crystal, symmetry, case, method, remark, result
gaseous MoCl(CO)3, -, name: tricarbonylchloromolybdenum, ωB97X-D3(BJ), -, largest C-Mo-Cl angle 135 degrees
"SiF4 adsorbed on Ru(0001), with a full layer of H in fcc hollows", -, "coverage 0.99 per nm², intact", vdW-DF2, not checked against measurements, adsorption energy (negative if bound) -0.22 eV
wurtzite AlN, P63mc, "vacancy of Al next to interstitial H, charge -2, Cs symmetry, local vibrational mode: the 2nd highest of 3, a bend or wag of H across its bond to N", PBEsol at r2SCAN's lattice, -, harmonic wavenumber 981 cm-1
the reaction CH2CHC* → CHCHC* + H* on Co(0001), -, -, harmonic transition-state theory on RPBE//rev-vdW-DF2, -, "log10 of the forward rate constant in s⁻¹ (200 °C) 8.4; log10 of the forward rate constant in s⁻¹ (300 °C) 9.3; log10 of the forward rate constant in s⁻¹ (400 °C) 9.9; log10 of the backward rate constant in s⁻¹ (300 °C, per site at unit coverages) 8.7"
"Si DB (Si_3 back-bonded) near SiO2/Si0.75Ge0.25(001), with Si0.75Ge0.25 strained to Si", -, "0.8 Å into the Si0.75Ge0.25 from interface 2, total charge +1, reaction: Si-H + H on an anion → bare Si + H2", r2SCAN + harmonic transition-state theory, one path at one site in one model; the H2 is bound to the site; the reactants have a lower arrangement; only H's modes are counted; no tunnelling; the same calculation in HSE06 missed its lab check, "kinetic isotope effect on the forward rate, hydrogen over deuterium (at 125 °C) 2.9; kinetic isotope effect on the forward rate, hydrogen over deuterium (at 400 °C) 2.0"
NO⁻ loss from Co(CO)(NO)(N2)⁻ to form Co(CO)(N2) in the gas phase, -, -, ωB97M-V//ωB97X-D3(BJ), not checked against measurements; the double hybrid and the other functionals disagree; spin-contaminated, dissociation energy at 0 K 2.55 eV
N substituting for one Si atom in the top layer of Si/Ti-terminated Ti5Si3(0001), -, -, RPBE on rescaled rev-vdW-DF2 geometries, the same calculation in rev-vdW-DF2 missed its lab check on pure metals, "substitution energy (N taken from gaseous NH3 minus 3/2 H2, Si returned to solid Si) -0.05 eV; segregation energy (from the like site 5.1 Å deep, negative if this site is favored) -2.39 eV"
amorphous SiCN:H dielectric whose H atomic fraction is 39% (represented by Si36N22C28H54), -, "reaction Si-N + HCl → Si-Cl + H-N of one molecule with one Si-N bond, at one 1.79 Å bond picked for a low product and as typical, with the attacked Si bonded to 4 N, and the leaving N to 3 Si at angles of 112° and 127° to the bond", r2SCAN+rVV10, "barely checked against measurements; the glass is a bond-switching model; probably about 0.2 eV too low, to judge by coupled cluster on molecules; the highest of 3 saddles; a higher saddle may lie on the way", transition-state energy (relative to the free gas and the empty glass) 0.44 eV; activation barrier (from the molecule's lowest state beside the bond) 0.80 eV
B on W's site in amorphous WN, -, mean over sites, RPBE on r2SCAN geometries, not checked against measurements; a learned potential made the glass, substitution energy (against bulk B and bulk W) 0.21 eV
wurtzite Al0.75Sc0.25N doped with 8.33% Ga on the cation sites, -, "zero external stress, single Al32Sc12Ga4N48 SQS cell, concerted ferroelectric switching via layered hexagonal geometry", DFT (PBEsol), not checked against measurements, "switching barrier 106.4 meV per formula unit; energy of the reversed state relative to the start, with the dopants left in place 4.5 meV per formula unit"
CoSi2, Fm-3m, "fluorite-type structure, in compression along [111], other stresses relaxed", DFT (r2SCAN), past the first instability in r2SCAN, volume change (at 8% compressive strain) -3.8 %; volume change (at 10% compressive strain) -4.8 %; volume change (at 12% compressive strain) -5.8 %; volume change (at 14% compressive strain) -7.1 %; volume change (at 16% compressive strain) -8.2 %; volume change (at 18% compressive strain) -8.8 %
a-Si3N4 slab terminated by NH2 (4.3 nm⁻²) and NH (4.3 nm⁻²), -, "reaction Ru(chd)(CO)3 → Ru(chd)(CO)2* + CO (Ru(chd)(CO)3 = tricarbonyl(1,3-cyclohexadiene)ruthenium) at a full inhibitor layer of acetic acid (bound by AcOH + NH2* → C2H3O2* + NH3; 4.3 per nm²), less one molecule per cell,, surface cell area 1.16 nm², p = 10 Pa", transition-state theory on rev-vdW-DF2//r2SCAN+rVV10, not checked against measurements; its edge-sharing tetrahedra may be unusually reactive; one patch of a glass that a learned potential made; the slab has a lower form; with estimated vibrations, Arrhenius activation energy of desorption of the gaseous product (250 °C) 0.18 eV; log10 of the rate constant of desorption of the gaseous product in s⁻¹ (250 °C) 12.3
amorphous Ga-Zn oxide (Ga:Zn = 1:1), -, "Zn atom (bonded to 5 O; to 4 O without the defect; 2.44 Å from the defect) at interstitial H (charge -1; as a hydroxyl; nearest metals Ga at 2.4 Å, Zn at 2.4 Å, Ga at 2.7 Å, Ga at 2.8 Å and Ga at 2.8 Å)", LAK on r2SCAN geometries, "such values missed their lab check; a learned potential made the glass; metals trap two of the electrons, and in HSE06 such forms are almost never as stable as charge +1; includes a lasting rearrangement of the glass", quadrupole coupling C_Q of ⁶⁷Zn 22.6 MHz
orthorhombic HfSi2, Cmcm, "Va_Si, Si 4c site with nearest-neighbor Si at 2.58 Å", r2SCAN + defect scattering theory, not checked against measurements, residual resistivity in the dilute limit (averaged over directions) 41.9 μΩ cm per at.%; residual resistivity in the dilute limit (along a) 21.2 μΩ cm per at.%; residual resistivity in the dilute limit (along b) 88.6 μΩ cm per at.%; residual resistivity in the dilute limit (along c) 15.9 μΩ cm per at.%
"freestanding ZrO2 membrane with (010) faces and 6 cation layers, derived from the polar oIII polymorph (Pca2_1)", -, "top and bottom surfaces each with 1 adsorbed HF per 27 Å² cell, polar direction c", r2SCAN+rVV10, not checked against measurements, "surface energy (mean of both faces, relative to the crystal and free HF at 0 K) 0.65 J/m²; energy relative to the bulk monoclinic (P21/c) phase and free HF at 0 K 215.5 meV per cation; energy of the crystal that it was cut from relative to the bulk monoclinic (P21/c) phase 34.8 meV per cation; energy change from the bare film (per HF taken up, negative if favorable) -2.418 eV"
amorphous In-Ga-Zn oxide (In:Ga:Zn = 10:1:1), -, "O atom (bonded to 2 In and 2 Zn; 3.10 Å from the defect) at interstitial H (charge +1; as a hydroxyl; nearest metals Zn at 2.4 Å, In at 2.6 Å, Ga at 2.6 Å, In at 2.7 Å and In at 2.8 Å)", HSE06 on r2SCAN geometries, such values missed their lab check; a learned potential made the glass, quadrupole coupling C_Q of ¹⁷O 3.06 MHz
Si(110) slab with H atoms on the remaining surface sites, -, "band of the rock of SiH3 bonded to Ge (2 modes per cell) at the reacting site before the step SiH3* → SiH* + H2(g) (at two bonded surface atoms (Ge-SiH3 and Ge-H)), in-plane cell area of 1.3 nm²", DFT (PBEsol), -, harmonic wavenumber (intensity-weighted mean) 475 cm-1
cassiterite (SnO2), -, As_Sn, DD-RSH-CAM + a hydrogenic model with r2SCAN's band mass, the host's gap may be too wide; this method missed its lab check, transition level above valence band (+1/0) 4.12 eV; transition level below conduction band (+1/0) 0.03 eV
Cu, Fm-3m, "S-S pair (S on Cu's site), 108-site supercell, 4.45 Å apart, on lattice sites 4.37 Å apart, sharing 2 host neighbours", DFT (r2SCAN), -, change in the relaxation volume on pairing -0.2 Å³; largest displacement of a host atom 0.05 Å; Bader charge of S -0.75 e; shortest S-Cu distance 2.53 Å; displacement of S off the lattice site 0.04 Å
orthorhombic HfAs2, Pnma, "at the r2SCAN equilibrium geometry, lattice constants ordered b < a < c", LAK, -, "product ρλ of resistivity and mean free path (constant mean free path, along a) 68.6 ×10⁻¹⁶ Ω m²; product ρλ of resistivity and mean free path (constant mean free path, along b) 103 ×10⁻¹⁶ Ω m²; product ρλ of resistivity and mean free path (constant mean free path, along c) 166 ×10⁻¹⁶ Ω m²; product ρλ of resistivity and mean free path (constant mean free path, from the conductivity's mean over directions) 98.9 ×10⁻¹⁶ Ω m²"
intact Al–O bond near the amorphous Al2O3/amorphous InGaZn4O7 interface, -, "2.9 Å into the amorphous Al2O3 from interface 1, total charge 0, reaction: Al-O + H2 → Al-H + H-O", RPBE, one path at one site in one model; the reactants have a lower arrangement; not checked against measurements, energy of the initial state relative to the neutral site alone and H2 in the gas 1.53 eV
a 5-atom Cu cluster on α-cristobalite SiO2(101) with 2.4 OSiMe3 and 2.4 OH per nm², -, "lowest form found, unreacted with the surface", rev-vdW-DF2, the same calculation in r2SCAN+rVV10 missed its lab check; an atom lies within the surface; may include a change of the surface itself; includes the cost of raising sunken adatoms to the surface, binding energy per atom against isolated adatoms (positive if bound) 1.46 eV; energy to detach one atom as an isolated adatom 1.57 eV
crystalline TiO2, P42/mnm, etch reaction TiO2(s) + 4 CH3OH(g) → Ti(OCH3)4(g) + 2 H2O(g), HSE06-D3(BJ)//r2SCAN+rVV10, only r2SCAN+rVV10 has a lab check's verdict, overall reaction energy per atom removed 1.09 eV
isolated system of one neutral yttrium atom and one neutral molybdenum atom, -, "lowest-energy electronic solution found, classical scattering integral over the repulsive part of the pair potential, energy as E_CM", scalar-relativistic PBE0, not checked against measurements, momentum-transfer cross section (at 100 eV) 4.63 Å²; momentum-transfer cross section (at 300 eV) 3.04 Å²; momentum-transfer cross section (at 1000 eV) 1.69 Å²; momentum-transfer cross section (at 3000 eV) 0.878 Å²
gaseous Ru(EtCp)Et(CO), -, name: carbonyl(ethyl)(ethylcyclopentadienyl)ruthenium, ωB97M-V//ωB97X-D3(BJ), not checked against measurements, vertical ionization energy 7.41 eV; adiabatic ionization energy 6.90 eV; adiabatic electron affinity (the anion is rearranged) 0.67 eV; anion vertical detachment energy (the anion is rearranged) 1.68 eV
4H-SiC, P6_3mc, "Ta_C, polytype 4H, site C(k), defect charge +1, Ta off-site after relaxation, defect density 1e20 cm^-3, scattering by free carriers excluded, temperature 300 K, relaxation-time approx.", r2SCAN + T-matrix and Boltzmann transport, this method missed its lab check on dopants that give free carriers; the defect's scattering is probably a little low, phonon frequency (below which 50% of the heat is carried) 2.3 THz; phonon mean free path (below which 50% of the heat is carried) 380 nm
beta-Ga2O3, C2/m, "interstitial H, charge +1, no free-carrier scattering, 1e20 defects/cm³, averaged over directions", HSE06 (partly with r2SCAN force constants) + T-matrix and Boltzmann transport, "the same calculation in r2SCAN missed its lab check on dopants that give free carriers; the defect's scattering is probably a little low; probably a little high, from the phonon mesh", reduction of the lattice thermal conductivity at 300 K 5.2 %; added thermal resistivity at 300 K 3.4 m K/kW
O vacancy close to the Ge(001)/GeO2 interface, -, "2.5 Å into a-GeO2 from interface 2, 2 Ge neighbors, E_F = E_VBM(Ge), O2 molecule reference", DFT (r2SCAN), one site in one model; not converged with the cell's size; not checked against measurements, formation energy (charge +1) 4.48 eV
the reaction SiH2SiH2* → 2 SiH2* on Si-terminated TiSi(210) (axes b < c < a), -, -, optB88-vdW//rev-vdW-DF2, not checked against measurements, reaction energy (each species adsorbed separately) 0.36 eV
a shorted capacitor of wurtzite GaN (0001) between N-ended HfN(111) electrodes, -, "8 cation planes thick, rock-salt HfN strained to fit the film, abrupt single-domain model", r2SCAN+rVV10, not checked against measurements; an electrode reconstructed, out-of-plane strain in the film's middle (relative to the bulk at the same in-plane lattice) 0.0 %
one Pt atom on free-standing monolayer 1T-PtSe2 with one Pt vacancy, -, -, HSE06+rVV10 on r2SCAN+rVV10 geometries, "not checked against measurements; a trap on the path costs more to leave; from below, a trap on the path costs more to leave", barrier to pass through the sheet from where it lands (from below) 2.46 eV
silicon on Mo sites in the tetragonal MoSi2(110) / N-terminated WC-type TaN(0001) coincidence interface, -, "single antisite per 0.71 nm², domain-matched 4:9 in surface cells, rotated 0.1°, residual strain of 2.8% and 2.5% in the TaN", RPBE, "the same calculation in r2SCAN missed its lab check; an idealized interface, with no sites tried inside the TaN; the fracture surfaces are metastable", Rice-Wang change in the work of separation per antisite atom (negative if embrittling) (antisite atom on the MoSi2 fracture surface) -1.57 eV